{"formula": "monoclinic Tl3SeF(0 1 0) surface", "sg": "P21/m, monoclinic", "case": "8.4 Å thick", "xc": "HSE", "remark": "doubtful: it includes the strain energy of another functional's geometry", "surface formation energy [J m⁻²]": 0.07}
{"formula": "tetragonal Pd4NiIn5(1 1 0) surface", "sg": "P4/mmm, tetragonal", "case": "6.8 Å thick", "xc": "GGA-PBEsol", "surface formation energy [J m⁻²]": 0.99}
{"formula": "tetragonal Hf2TiNi(1 1 0) surface", "sg": "P4/mmm, tetragonal", "case": "8.8 Å thick", "xc": "r2SCAN+rVV10", "surface formation energy [J m⁻²]": 2.02}
{"formula": "orthorhombic NaLiTe(0 1 0) surface", "sg": "Pnma, orthorhombic", "case": "11.4 Å thick", "xc": "GGA-PBEsol", "surface formation energy [J m⁻²]": 0.44}
{"formula": "orthorhombic NbW2Mo4(1 1 0) surface", "sg": "Fmmm, orthorhombic", "case": "3.9 Å thick", "xc": "r²SCAN", "surface formation energy [J m⁻²]": 3.21}
{"formula": "tetragonal TaRu3Si2(1 1 0) surface", "sg": "P4/mmm, tetragonal", "case": "8.2 Å thick", "xc": "GGA-PBEsol", "surface formation energy [J m⁻²]": 2.41}
{"formula": "orthorhombic CrCo(0 0 1) surface", "sg": "Pmma, orthorhombic", "case": "4.3 Å thick", "xc": "MACE-MPA-0 (machine-learned potential)", "surface formation energy [J m⁻²]": 2.51}
{"formula": "HPbOI", "sg": "Pnma", "case": "(010) surface, 10.4 Å film", "xc": "GGA-PBEsol", "surface formation energy [J m⁻²]": 0.28}